Calculated properties

r2SCAN gives WTa5N6 (space group Pmm2) a mean density of states in a window of roughly ±0.4 eV centred on EF of 0.186 states/eV per atom. PBEsol gives TaNb2N3 (space group C2/m) a mean density of states in a window of roughly ±0.4 eV centred on EF of 0.402 states/eV per atom. PBE gives Ti8C5 (space group R-3m) (-2.25% biaxial strain in the (0001) plane, other dimensions held) a mean density of states in a window of roughly ±0.4 eV centred on EF of 0.499 states/eV per atom, an E_strain of 18.88 meV per atom and a mean in-plane stress σ∥ (positive = tensile) of -11.22 GPa. r2SCAN gives Al3Hf2C4 (space group P6_3/mmc) (+3.6% shear deformation between [0001] and [1-100]) a mean density of states in a window of roughly ±0.4 eV centred on EF of 0.095 states/eV per atom, an E_strain of 8.506 meV per atom and a shearing stress of 6.496 GPa. SCAN predicts that Zn7Nb6 (space group R-3m) has a mean density of states in a window of roughly ±0.4 eV centred on EF of 0.565 states/eV per atom. LDA gives Pt3TaSe8 (space group P2/m) a mean density of states in a window of roughly ±0.4 eV centred on EF of 0.374 states/eV per atom. PBE gives Sn3Si3C4Ge2 (space group Cm) a mean density of states in a window of roughly ±0.4 eV centred on EF of 0.127 states/eV per atom. LDA (VWN) predicts that HfW4NbC6 (space group P3m1) (on the lattice of HfTa4NbC6) has a mean density of states in a window of roughly ±0.4 eV centred on EF of 0.450 states/eV per atom.